Calculated properties

LDA predicts that MoW<sub>2</sub>TiSe<sub>4</sub>Te<sub>3</sub>S in Pm, no. 6 (remark: doubtful: it includes the strain energy of another functional's geometry) has an energy relative to the composition-weighted average of W<sub>3</sub>MoSe<sub>4</sub>Te<sub>3</sub>S and Ti<sub>3</sub>MoSe<sub>4</sub>Te<sub>3</sub>S in their Pm forms of 17.39 meV per atom.